ordered Mg0.625Zn0.375 (I4/mcm) | r2SCAN | formation energy per atom -0.05 eV atom⁻¹
La3PuS4 (C2/m) | r2SCAN | formation energy per atom -2.37 eV atom⁻¹
DyNiAl2 (Cmcm) | r2SCAN | formation energy per atom -0.69 eV atom⁻¹
cubic rubidium hexafluorogermanate | r2SCAN | formation energy per atom -3.00 eV atom⁻¹
ordered K0.5Na0.5AgSe (P-3m1) | r²SCAN+rVV10 | formation energy per atom -0.75 eV atom⁻¹
Tl2Cr2TiSe6 (C2/m) | r²SCAN+rVV10 | formation energy per atom -0.87 eV atom⁻¹
Mg3RhGa3 (C2/m) | r2SCAN | formation energy per atom -0.34 eV atom⁻¹
Ba2Sr2Sb2O (I4/mmm) | r²SCAN+rVV10 | formation energy per atom -1.88 eV atom⁻¹
Mn3CrO8 (P6_3mc) | r²SCAN+U | formation energy per atom -1.83 eV atom⁻¹
K2Pd3NpS6 (Fmmm) | r2SCAN | formation energy per atom -1.13 eV atom⁻¹
SrCa2YS4 (P2/m) | r2SCAN | formation energy per atom -2.37 eV atom⁻¹
BiPd2Te3 (P-3m1) | r²SCAN+rVV10 | formation energy per atom -0.33 eV atom⁻¹
Ca2LaNiPt8 (R-3m) | r2SCAN | formation energy per atom -0.86 eV atom⁻¹
Fe3ZnSb12 (R-3) | r2SCAN | formation energy per atom 0.07 eV atom⁻¹
VRuB3 (Cmcm) | r2SCAN | formation energy per atom -0.55 eV atom⁻¹
Ca6Ag16P (Im-3m) | r2SCAN | formation energy per atom -0.34 eV atom⁻¹
LaPtAu (Imm2) | r2SCAN | formation energy per atom -0.99 eV atom⁻¹
BaAuSn4 (Cmcm) | r2SCAN | formation energy per atom -0.34 eV atom⁻¹
Rb3Y(IO3)6 (P-1) | r2SCAN | formation energy per atom -1.04 eV atom⁻¹
Ba2Sb2As (Immm) | r²SCAN+rVV10 | formation energy per atom -0.96 eV atom⁻¹
LaAgZnAs2 (P3m1) | r2SCAN | formation energy per atom -0.81 eV atom⁻¹
SrYNi2Si4 (Amm2) | r2SCAN | formation energy per atom -0.69 eV atom⁻¹
C12H16N6Zn (Fddd) | r²SCAN+rVV10 | formation energy per atom -0.09 eV atom⁻¹
MnPa6Cl15 (Fmm2) | r²SCAN+U+rVV10 | formation energy per atom -1.77 eV atom⁻¹
Sc2Pd3Si4 (Cmce) | r2SCAN | formation energy per atom -0.75 eV atom⁻¹
Zr5Co2Ge (I4/mcm) | r2SCAN | formation energy per atom -0.34 eV atom⁻¹
Nb4PdIn (Cmmm) | r2SCAN | formation energy per atom -0.22 eV atom⁻¹
CaHfIr2Al (I-4m2) | r2SCAN | formation energy per atom -0.84 eV atom⁻¹
CsSbCl4 (C2/m) | r²SCAN+rVV10 | formation energy per atom -1.57 eV atom⁻¹
CaFe5As3 (P2_1/m) | r2SCAN | formation energy per atom -0.32 eV atom⁻¹
LaScZn (P4/nmm) | r2SCAN | formation energy per atom -0.24 eV atom⁻¹
CuFeI2Cl2 (P1) | r²SCAN+U+rVV10 | formation energy per atom -0.56 eV atom⁻¹